DFT results

Crystal & Space group & Case & Method & Remark & Surface energy [J/m²] \\
\hline
AuCa$_{2}$Pt & P4/mmm & (110) face, d$_{slab}$ = 12.4 Å & LDA & doubtful: it includes the strain energy of another functional's geometry & 0.88 \\
CaCl$_{4}$CsRb & I4mm & (100) face, d$_{slab}$ = 10.6 Å & GAM & doubtful: it includes the strain energy of another functional's geometry & 0.18 \\
Fe$_{3}$Sc$_{2}$Si & P6$_{3}$/mmc & (10$\bar{1}$0) face, d$_{slab}$ = 4.2 Å & SevenNet-0 (machine-learned potential) & - & 1.74 \\
IrPtSi & F$\bar{4}$3m & (110) face, d$_{slab}$ = 8.0 Å & PET-OMAD-S (machine-learned potential) & - & 2.30 \\